First-principles data

r²SCAN predicts that a (10-10)-oriented surface of rhombohedral La3Ir2 in R-3, rhombohedral has a work function φ of 2.79 eV.

r2SCAN+rVV10 predicts that interstitial F (F_i) in monoclinic Sc6Sb5Te in C2/m, monoclinic has a binding energy E_b of one inserted F atom of 2.76 eV, a ΔV on adding one F atom of 10.3 Å³ and a M_tot(host cell + one F atom) − M_tot(host cell) of 0.00 Bohr magnetons.

r²SCAN gives tetragonal LaNb4O6 in P4/mmm, tetragonal a calculated bandgap of 0.00 eV.

r²SCAN predicts that cubic Ti15VN16 in Im-3m, cubic has a net spin moment of 0.00 μB/atom.

r²SCAN gives hexagonal SrHgGe in P63mc, hexagonal a cell volume per atom of 27.1 A^3/atom.

r²SCAN predicts that rhombohedral GaCrO3 in R32, rhombohedral has a formation energy from the elements of -2.23 eV/atom.

r2SCAN+D4 predicts that GaB15Se16 in Cm has a shear modulus G of 35 GPa and a Young modulus of 85 GPa.

HSEsol predicts that Sr32HfV7N32 in P1 has a ρ_calc of 4.81 g/cc and an energy relative to competing phases of 23 meV/atom.

r2SCAN+rVV10 predicts that tetragonal Rb10O3Br4 in I4/mmm, tetragonal has a ρ_calc of 3.59 g/cc, an energy relative to competing phases of 19 meV/atom and an energy of cohesion of 2.87 eV/atom.

r²SCAN gives a (001)-oriented surface of tetragonal BaRh2P2 in I4/mmm, tetragonal a work function φ of 1.63 eV.

r²SCAN predicts that a (111)-oriented surface of cubic Cu2O in Pn-3m, cubic has a surface energy γ of 0.84 J/m².

r²SCAN gives Bi7CoAl8(BO3)16 in C2 (remark: the magnetic order is undecided) a site magnetic moment (max.) of 2.76 Bohr magnetons, a magnetisation μ_0M of 0.04 T and an energy advantage of parallel spin alignment over the best alternative arrangement of 0.0 meV per magnetic atom.

r²SCAN predicts that hexagonal Hf5Ge3 in P63/mcm, hexagonal (no spin) has a ρ_calc of 12.15 g/cc, an energy of cohesion of 6.17 eV/atom and a density of states at the Fermi level of 0.37 per eV per atom.

a search for surface states (r2SCAN) gives luzonite-type InGa3N4 a calculated energy depth to which empty surface states extend into the bandgap of 0.00 eV, a calculated energy by which filled surface states extend into the bandgap of 0.12 eV and a calculated total in-gap energy width of surface states of 0.12 eV.

r2SCAN+rVV10 predicts that a (0001)-oriented surface of rhombohedral BiHgO3 in R3, rhombohedral (remark: about 0.9 eV less on a face of like energy) has an electron affinity at the semilocal level of 4.99 eV and a depth of the valence band maximum below the vacuum level in semilocal DFT of 6.02 eV.

r²SCAN gives rhombohedral CaGa2Sb2O7 in R32, rhombohedral a cell volume per atom of 15.9 A^3/atom.

the study of adsorption in HSE06 (starting from r2SCAN's structures) predicts that a (001)-oriented surface of tetragonal Ti3Re2Cd in P4/mmm, tetragonal has a HSE06 adsorption energy of OH of -1.50 eV, a HSE06 ΔE_ads(Cl) of -2.11 eV and a HSE06 adsorption energy difference E_ads(Cl) − E_ads(OH) of -0.614 eV.

r²SCAN gives hexagonal Y3Rh2In3 in P-62m, hexagonal a cell volume per atom of 22.8 A^3/atom.

r²SCAN gives inverse spinel Zn2SnO4 in Imma, orthorhombic a ρ_calc of 6.42 g/cc, an energy relative to competing phases of 19 meV/atom and an energy of cohesion of 4.23 eV/atom. When Zn2SnO4 (spinel, Fd-3m) is measured, the density is 6.393 g/cm³ (X-ray density).

r²SCAN predicts that hexagonal Nb2InB in P63/mmc, hexagonal (face: (0 0 1), rich: In) has a surface energy of the most stable (001) termination in the In-rich limit of 1.06 J/m² and a (001) work function (most stable termination, In-rich limit) of 3.87 eV.

r²SCAN gives a (051)-oriented surface of orthorhombic Cu11Sb3 in Amm2, orthorhombic a surface energy γ of 0.79 J/m².

r²SCAN gives orthorhombic Rb2O2 in Immm, orthorhombic a Wulff shape elongation of 1.818, a flatness of the Wulff construction of 1.06, a relative area of the most exposed facet family in the Wulff construction of 74 %, a surface energy weighted by Wulff facet area fractions of 0.21 J/m², a formation energy of a 5 nm nanoparticle of -1.082 eV/atom and an ECS sphericity of 0.80.

LDA predicts that a (105)-oriented surface of orthorhombic Sc3Ag4Al4 in Immm, orthorhombic has a surface energy γ of 1.42 J/m².

r2SCAN+rVV10 gives a neutral vacant In site (Va_In) in orthorhombic Bi2In3S7 in Cmc21, orthorhombic a vacancy-induced change in total magnetic moment of 0.00 Bohr magnetons.